Computed values

formula & functional & result \\
\hline
Se_Si at the a-Ti0.50Si0.50/Si interface (wide sample 4, layer 1, site 8, nearest neighbors: 4 Ti, 2 Si) & PET-MAD (a learned potential, unrelaxed) & segregation energy relative to the bulk -1.66 eV \\
In-doped a-Ti0.50Si0.50/Si contact sample 9 (dopant on Si site 4, layer 2, coordination: 2 Ti + 4 Si) & r2SCAN (VASP, relaxed) & segregation energy relative to the bulk -1.95 eV; change in electron Schottky barrier height 0.238 eV; dopant-induced volume change ΔV 6.11 Å³ \\
Ga replacing Si in atomic layer 4 of the interface between amorphous Ti0.50(Si,Ge)0.50 and Si0.5Ge0.5 (site 1, coordinated to 2 Ge and 2 Si, wide sample 7) & PET-MAD (a learned potential, unrelaxed) & segregation energy relative to the bulk -0.000894 eV \\